Simulation summary

r2SCAN+rVV10 predicts that monoclinic Y6SiTe3S2 (#12) has a band centre from the Fermi level (filled shells, Te 5p) of -4.04 eV, an electrons per atom (filled shells, S 3p) of 4.6 and a band centre from the Fermi level (filled shells, S 3p) of -5.38 eV.
r2SCAN+rVV10 gives monoclinic La6SbTe3S2 (#12) a band centre from the Fermi level (filled shells, S 3p) of -4.68 eV.
DFT-r2SCAN gives tetragonal La2PdCu3P4 (#115) a band centre from the Fermi level (filled shells, Cu 3d) of -3.66 eV, an electrons per atom (filled shells, P 3p) of 3.8 and a band centre from the Fermi level (filled shells, P 3p) of -3.86 eV.
r2SCAN+rVV10 predicts that tetragonal TlAg2InSe4 (#82) has a band centre from the Fermi level (filled shells, In 5s) of -6.34 eV, an electrons per atom (filled shells, In 5p) of 1.6, an electrons per atom (filled shells, Se 4p) of 4.6 and a band centre from the Fermi level (filled shells, Se 4p) of -2.82 eV.
r2SCAN+rVV10 gives Sn6TeSe3S2 (C2/m) a band centre from the Fermi level (filled shells, Te 5p) of -3.08 eV, an electrons per atom (filled shells, Se 4p) of 4.5, a band centre from the Fermi level (filled shells, Se 4p) of -3.55 eV, an electrons per atom (filled shells, S 3p) of 4.6 and a band centre from the Fermi level (filled shells, S 3p) of -3.75 eV.
r2SCAN+rVV10 gives orthorhombic GeTeSe (#71) a band centre from the Fermi level (filled shells, Te 5p) of -3.19 eV, an electrons per atom (filled shells, Se 4p) of 4.4 and a band centre from the Fermi level (filled shells, Se 4p) of -3.62 eV.
DFT-r2SCAN predicts that tetragonal LaCoAs2 (#129) has a band centre from the Fermi level (filled shells, As 4s) of -11.13 eV, an electrons per atom (filled shells, As 4p) of 3.5 and a band centre from the Fermi level (filled shells, As 4p) of -3.42 eV.
r2SCAN+rVV10 gives Y8Sb3AsTe4 (R-3m) a band centre from the Fermi level (filled shells, Te 5p) of -4.32 eV.
DFT-r2SCAN gives tetragonal ThAs2 (#129) a band centre from the Fermi level (filled shells, As 4p) of -2.19 eV.
r2SCAN+rVV10 gives tetragonal USnTe (#129) a band centre from the Fermi level (filled shells, Sn 5p) of -2.23 eV, an electrons per atom (filled shells, Te 5s) of 1.6, a band centre from the Fermi level (filled shells, Te 5s) of -11.24 eV, an electrons per atom (filled shells, Te 5p) of 4.2 and a band centre from the Fermi level (filled shells, Te 5p) of -2.95 eV.
r2SCAN+rVV10 predicts that rhombohedral Rb4LiPa3Te8 (#166) has a band centre from the Fermi level (filled shells, Te 5s) of -11.12 eV, an electrons per atom (filled shells, Te 5p) of 4.7 and a band centre from the Fermi level (filled shells, Te 5p) of -2.77 eV.
DFT-r2SCAN gives hexagonal Pu3GeC (#194) a band centre from the Fermi level (filled shells, Ge 4p) of -1.91 eV, an electrons per atom (filled shells, C 2p) of 2.8 and a band centre from the Fermi level (filled shells, C 2p) of -3.00 eV.
r2SCAN+rVV10 gives orthorhombic Ge4SbTe5 (#71) a band centre from the Fermi level (filled shells, Sb 5p) of -3.93 eV, an electrons per atom (filled shells, Te 5s) of 1.8, a band centre from the Fermi level (filled shells, Te 5s) of -11.94 eV, an electrons per atom (filled shells, Te 5p) of 4.1 and a band centre from the Fermi level (filled shells, Te 5p) of -3.63 eV.
DFT-r2SCAN predicts that Y2GeS (I41/amd) has a band centre from the Fermi level (filled shells, S 3p) of -4.33 eV.
r2SCAN+rVV10 gives trigonal SnGeAsP (#156) a band centre from the Fermi level (filled shells, P 3p) of -4.01 eV.
r2SCAN+rVV10 predicts that monoclinic CoSnSe3 (#11) has a band centre from the Fermi level (filled shells, Se 4p) of -3.40 eV.
r2SCAN+rVV10 predicts that monoclinic La6Si2AsTe3 (#12) has a band centre from the Fermi level (filled shells, As 4s) of -10.35 eV, an electrons per atom (filled shells, As 4p) of 3.8, a band centre from the Fermi level (filled shells, As 4p) of -2.35 eV, an electrons per atom (filled shells, Te 5s) of 1.6, a band centre from the Fermi level (filled shells, Te 5s) of -11.64 eV and an electrons per atom (filled shells, Te 5p) of 4.5.
r2SCAN+rVV10 gives La8SnBi3Te4 (R-3m) a band centre from the Fermi level (filled shells, Sn 5p) of -1.41 eV, an electrons per atom (filled shells, Bi 6s) of 1.6, a band centre from the Fermi level (filled shells, Bi 6s) of -10.83 eV, an electrons per atom (filled shells, Bi 6p) of 3.7, a band centre from the Fermi level (filled shells, Bi 6p) of -2.29 eV and an electrons per atom (filled shells, Te 5s) of 1.6.
r2SCAN+rVV10 predicts that CeAg3Cl8 (R-3m) has a band centre from the Fermi level (filled shells, Cl 3p) of -2.74 eV.
r2SCAN+rVV10 gives monoclinic La4SbPSe2 (#10) a band centre from the Fermi level (filled shells, Sb 5p) of -2.35 eV, an electrons per atom (filled shells, P 3p) of 3.8, a band centre from the Fermi level (filled shells, P 3p) of -2.60 eV, an electrons per atom (filled shells, Se 4p) of 4.5 and a band centre from the Fermi level (filled shells, Se 4p) of -4.17 eV.
r2SCAN+rVV10 predicts that tetragonal La4YS4 (#87) has a band centre from the Fermi level (filled shells, S 3p) of -4.69 eV.
DFT-r2SCAN predicts that BaCeSn2S6 (Pmc21) has a band centre from the Fermi level (filled shells, Sn 5s) of -7.95 eV, an electrons per atom (filled shells, Sn 5p) of 1.9, an electrons per atom (filled shells, S 3p) of 4.7 and a band centre from the Fermi level (filled shells, S 3p) of -3.22 eV.
r2SCAN+rVV10 predicts that trigonal Pa2PI2 (#164) has a band centre from the Fermi level (filled shells, I 5p) of -4.48 eV.
r2SCAN+rVV10 predicts that La4AsTeSe2 (P2/m) has a band centre from the Fermi level (filled shells, As 4p) of -2.67 eV, an electrons per atom (filled shells, Te 5s) of 1.5, a band centre from the Fermi level (filled shells, Te 5s) of -12.18 eV, an electrons per atom (filled shells, Te 5p) of 4.3, a band centre from the Fermi level (filled shells, Te 5p) of -3.90 eV and an electrons per atom (filled shells, Se 4p) of 4.5.
DFT-r2SCAN gives hexagonal Hf4GaC3 (#194) a band centre from the Fermi level (filled shells, C 2p) of -3.30 eV.
r2SCAN+rVV10 predicts that orthorhombic Pa2Se4Br (#46) has a band centre from the Fermi level (filled shells, Br 4p) of -3.98 eV.
r2SCAN+rVV10 gives monoclinic Ag2PbRuBr8 (#10) a band centre from the Fermi level (filled shells, Ru 4d) of -2.74 eV, an electrons per atom (filled shells, Br 4p) of 5.3 and a band centre from the Fermi level (filled shells, Br 4p) of -2.79 eV.
r2SCAN+rVV10 gives monoclinic La2BC (#12) a band centre from the Fermi level (filled shells, C 2p) of -3.05 eV.
DFT-r2SCAN predicts that trigonal ScZrCS (#164) has a band centre from the Fermi level (filled shells, S 3p) of -4.72 eV.
DFT-r2SCAN gives rhombohedral Zn4TlP3 (#166) a band centre from the Fermi level (filled shells, P 3p) of -3.12 eV.
r2SCAN+rVV10 predicts that monoclinic Nb2PtSe2S4 (#12) has a band centre from the Fermi level (filled shells, S 3p) of -3.60 eV.
DFT-r2SCAN gives trigonal BaLaNi2P2 (#164) a band centre from the Fermi level (filled shells, Ni 3d) of -1.64 eV, an electrons per atom (filled shells, P 3p) of 4.2 and a band centre from the Fermi level (filled shells, P 3p) of -3.17 eV.